Computed values

amorphous GaZnO_x (Ga/Zn = 2/1), O atom (bonded to 1 Ga and 2 Zn; 3.05 Å from the defect) at an O vacancy (charge 0; the missing O was bonded to 2 Ga and 1 Zn; nearest metals Ga at 1.5 Å, Ga at 1.6 Å, Zn at 3.3 Å, Ga at 3.3 Å and Ga at 3.5 Å); DFT (r2SCAN) (remark: such values missed their lab check; a learned potential made the glass); quadrupole coupling C_Q of ¹⁷O 3.94 MHz; field-gradient asymmetry η 0.75
amorphous GaZnO_x (Ga/Zn = 5/1), O atom (bonded to 3 Ga; 3.39 Å from the defect) at an O vacancy holding one H (charge -1; as H on metal; the missing O was bonded to 2 Ga and 1 Zn; nearest metals Ga at 1.6 Å, Ga at 1.6 Å, Zn at 2.3 Å, Ga at 2.9 Å and Ga at 3.1 Å); DFT (r2SCAN) (remark: such values missed their lab check; a learned potential made the glass; metals trap two of the electrons); quadrupole coupling C_Q of ¹⁷O 4.38 MHz; field-gradient asymmetry η 0.75